Calculated properties

DFT-HSE06 predicts that K2Li2TeSe (P4mm) has a computed band gap of 3.32 eV.
DFT-HSE06 gives Na2CeMgS4 (P2/m) a computed band gap of 2.29 eV.
DFT-r2SCAN predicts that YAgSb2 (P4/nmm) has a computed band gap of 0.00 eV.
DFT-r2SCAN predicts that La4Mg3 (I4/mmm) has a computed band gap of 0.00 eV.